Simulation summary

formula  case  method  remark  result
antipolar orthorhombic (Pbca) ZrO2 with Y on 12.5% of the cation sites and compensating vacancies on 3.12% of the O sites, with the dopants filling adjacent cation planes in turn, normal to the polar phase's a axis  no external stress, supercell composition Zr<sub>28</sub>Y<sub>4</sub>O<sub>62</sub>  HSE06 on r²SCAN+rVV10 geometries  not checked against measurements; the polar phase is strongly distorted  relative energy (polar Pca2_1 phase = 0) -1.5 meV per formula unit
gas-phase dissociative ionization e⁻ + InMe(NEtMe) → InMe⁺ + NEtMe + 2 e⁻  -  r²SCAN-D4//ωB97X-D3(BJ)  not checked against measurements  thermochemical reaction threshold ΔE(0 K) 8.32 eV
aqueous [Cu(NH3)4(H2O)2]²⁺  octahedral, doublet  B3LYP-D4/C-PCM with no outer waters  -  Cu–NH3 bond length 2.055 Å; copper–water bond length 2.529 Å
gaseous Nb(NtBu)Br3  name: tribromo(tert-butylimido)niobium  ωB97M-V//ωB97X-D3(BJ)  -  niobium 4d content of the orbital containing the added electron in the relaxed negative ion 70 %; bromine 4p content of the orbital containing the added electron in the relaxed negative ion 21 %; residual weight of the relaxed anion's extra-electron orbital after projecting out the occupied free-atom shells 5 %; RMS orbital radius of the additional electron in the relaxed negative ion 1.7 Å
InGaZnO<sub>4</sub> in the amorphous state  O atom (bonded to 2 In and 2 Ga; 2.61 Å from the defect) at an O vacancy holding one H (charge +1; as H on metal; the missing O was bonded to 1 In, 1 Ga and 1 Zn; nearest metals Ga at 2.0 Å, In at 2.3 Å, Zn at 2.5 Å, Ga at 2.8 Å and Ga at 3.2 Å)  HSE06 on r²SCAN geometries  such values missed their lab check; a learned potential made the glass  ¹⁷O QCC (C_Q) 2.59 MHz
gas-phase dissociative electron attachment e⁻ + MoCl(NMe2) → MoCl + NMe2⁻  -  CCSD(T)//ωB97X-D3(BJ)  not checked against measurements  thermochemical reaction threshold ΔE(0 K) 2.65 eV
free-standing (110) slab of monoclinic (P21/c) HfO<sub>2</sub> with 4 cation layers  clean surface  one-shot HSE06 on r²SCAN+rVV10 orbitals and geometries  this method missed its lab check; the k-mesh can miss a band edge  ionization energy from the bulk VBM averaged over both surfaces 6.98 eV
Pt(cyclo[C(CH2)CHCHCHCH]) adsorbed on Si-terminated PtSi(011) (axes b < a < c)  -  rev-vdW-DF2  -  shortest Pt–Si bond length between adsorbate and surface 2.30 Å; shortest bond from adsorbate Pt to surface Pt 2.81 Å; shortest C–Si bond length between adsorbate and surface 1.95 Å; maximum C–C bond distance in the adsorbate 1.49 Å; maximum Pt-C bond length within the adsorbate 2.40 Å
SiClF<sub>2</sub> adsorbed on the Co/Si-terminated CoSi(100) surface  -  rev-vdW-DF2  -  net charge of the adsorbed species by Bader analysis -0.24 e; ΔΦ upon adsorption (1 adsorbate per 1.17 nm²) 0.68 eV; highest unscaled harmonic adsorbate frequency ω<sub>max</sub> 840 cm⁻¹
gas-phase reaction Hf(CH3O)3Cp + B(OH)(OSiH3)2 → Hf(OB(OSiH3)2)(CH3O)2Cp + CH3OH  second reactant: a molecular model of boron's hydroxyl; surface modeled: silica  ωB97M-V//ωB97X-D3(BJ)  not checked against measurements  H(products) − H(reactants) at 298 K -15.7 kJ/mol; Gibbs free energy of the products relative to the reactants at 100 °C and 1 bar -2.6 kJ/mol; Gibbs free energy of the products relative to the reactants at 200 °C and 1 bar 1.0 kJ/mol; Gibbs free energy of the products relative to the reactants at 300 °C and 1 bar 4.5 kJ/mol; Gibbs free energy of the products relative to the reactants at 400 °C and 1 bar 8.0 kJ/mol
non-crystalline SiO<sub>2</sub> with 4.1 surface OH groups per square nanometer  reaction O-H* + Mo(NtBu)2(NMe2)2 → O-Mo(NtBu)2(NMe2)* + HNMe2 (Mo(NtBu)2(NMe2)2 = bis(tert-butylimido)bis(dimethylamido)molybdenum) at a full inhibitor layer of acetic acid (bound by AcOH + OH* → C2H3O2* + H2O; 3.4 per nm²), A = 1.45 nm², P = 10 Pa  transition-state theory on rev-vdW-DF2//r²SCAN+rVV10  not checked against measurements; an unconfirmed saddle; one patch of a glass that a learned potential made; the separated products may be too high; the slab has a lower form; with estimated vibrations  base-10 logarithm of the per-site net rate in s⁻¹ at 150 °C, assuming no competing reactions -7.1; base-10 logarithm of the per-site net rate in s⁻¹ at 250 °C, assuming no competing reactions -6.9; base-10 logarithm of the per-site net rate in s⁻¹ at 350 °C, assuming no competing reactions -6.8
aqueous cleavage of the Si-O bond of Si(SiH3)3-OH (a cluster model of silicon) by HF with H3O⁺  direct mechanism with no adduct intermediate, 3 additional explicit waters, preformed etchant complex at 1 mol/L  LC-ωPBE-D3(BJ)/SMD//B3LYP-D4  this method missed its lab check  G<sub>rel</sub> of the reactant complex (RC) at 25 °C, with the infinitely separated reactants set to zero 26.3 kJ/mol; Gibbs free energy of the transition state (Si–F formation, Si–O cleavage, 3 H transfers) relative to the separated reactants at 25 °C 47.7 kJ/mol; relative Gibbs energy of the post-reaction complex (25 °C, separated reactants as zero) 6.1 kJ/mol
*CH<sub>2</sub>CHN → *CHCHN + *H on the Al/Ni-terminated NiAl(110) facet  -  harmonic transition-state theory on rev-vdW-DF2  this method missed its lab check on barriers  log10 k<sub>fwd</sub> (s⁻¹) at 200 °C 6.2; log10 k<sub>fwd</sub> (s⁻¹) at 300 °C 7.4; log10 k<sub>fwd</sub> (s⁻¹) at 400 °C 8.3; log10 of the site-normalized backward rate constant in s⁻¹ at unit coverages, 300 °C 8.4
COH* → OH* + C* on Al/Ir-terminated IrAl(110)  -  optB88-vdW//rev-vdW-DF2  the same calculation in rev-vdW-DF2 missed its lab check  E<sub>TS</sub> − E<sub>IS</sub>, with the adsorbed reactant as initial state 0.87 eV
the reaction AlClF2* → AlClF* + F* on Al/Rh-terminated RhAl(110)  -  rev-vdW-DF2  this method missed its lab check  E<sub>TS</sub> − E<sub>IS</sub>, with the adsorbed reactant as initial state 0.64 eV; transition-state energy relative to the gas-phase reactant -1.39 eV
gas-phase dissociative electron attachment e⁻ + ZrCl4(NHMe2) → ZrCl4⁻ + HNMe2  -  ωB97M-V//ωB97X-D3(BJ)  not checked against measurements  thermochemical reaction threshold ΔE(0 K) -0.58 eV